DFT results

crystal  space group  case  method  remark  net magnetization [μB/atom]
Fe1 Ni1 Pt1  #156  -  LDA  -  1.24
CoPdNi  P3m1  (11-20) surface, 5.3 Å film  PBE  -  0.98
Al2 Mn1 Ni1(110) slab  #123  t_film = 5.9 Å  PBE  -  0.74
Mn1 Ni3  -  (111) surface slab, thickness of about 8 Å, with substitution of the outermost Ni by Co  PBE  -  1.65
Ni1 P2 Se6 Sn1  #5  2D slab, 2-layer slab  rev-vdW-DF2  -  0.16
Mn1 Se1  #225  -  LDA  -  1.95
Al1 Co1 Fe2(110) slab  #123  t_film = 7.7 Å  PBE  -  1.55
Co1 Ir1(11-20) slab  #166  t_film = 6.5 Å  LDA  doubtful  0.74
L12 Fe3Ni  -  -  rSCAN  -  2.18
O8 Ti1 V3  #8  -  PBE  -  0.25
VCoCuAl  P4mm  (110) surface, 5.9 Å film  PBE  -  0.00
C1 S1 Tl2 V1(11-20) slab  #187  t_film = 3.4 Å  LDA  doubtful  0.20
Co1 Fe1 Ti2  #225  -  PBE  -  0.23
As2 Ba1 Co1 Cu1(100) slab  #119  t_film = 4.1 Å  PBE  doubtful  0.03
Ni3 Pt1(100) slab  #12  t_film = 8.5 Å  PBE  -  0.65
Co(001) slab  #225  t_film = 20.8 Å  WC  -  1.63
Fe3 Pt1  -  (111) surface slab, thickness of about 11 Å, with substitution of the outermost Fe by Mn  revPBE  -  2.43
Al2 Ga1 Gd1 O6  #8  -  LAK  -  0.70
ordered Hf0.5Ti0.5Si  -  (100) surface slab, ~7 Å thick, indexed on the ordered crystal's axes, outermost Ti replaced by V  PBE  -  0.18
B-phase VO2(001) slab  -  t_film = 12.3 Å  r²SCAN+D3(BJ)-ATM  -  0.33
Mn2 P2 Sr1(11-20) slab  #164  t_film = 5.7 Å  r2SCAN  -  1.19
B1 Co1 Fe1(110) slab  #69  t_film = 7.1 Å  r²SCAN+rVV10  -  1.23
Co2 Fe2 Mn1  #12  -  PBE  -  2.29
Fe2 Pb1 S3  #63  -  PBEsol  -  0.30